First-principles data

compound; space group; method; remark; energy of mixing from Ti4InN2S and Ti4InN2Se in the P-6m2 structure [meV/atom]
In₂N₄SSeTi₈; Imm2; HSE06; doubtful: it includes the strain energy of another functional's geometry; 5.598